Calculated properties

transition-state theory on optB88-vdW//r2SCAN+rVV10 (no better than guessing on published processes) predicts that the initial uptake of bis(ethylcyclopentadienyl)ruthenium after the inhibitor acetylacetone (enol) (100 Pa; a layer with a one-molecule gap in each cell wherever it stays) on uncovered W(110) compared with a SiOCH surrogate, methylated amorphous SiO₂ carrying 2.8 Si-bound CH₃ and 1.4 OH per nm² (precursor at 10 Pa) (remark: r2SCAN+rVV10 missed its lab check on sticking probabilities; first steps on ideal surfaces, not a film's selectivity; one patch of a glass that a learned potential made; the limits are for a further step that takes 1 s or no time; the slab may have a lower form; this approach missed its lab check on selectivity; uptake on SiOCH may be too high; uptake on W(110) may be too high) has a lower limit of log10 of the uptake-rate ratio W(110)/SiOCH at 150 °C of 14.4 and an upper bound on log10 of the uptake-rate ratio, W(110) to SiOCH, at 150 °C of 18.1.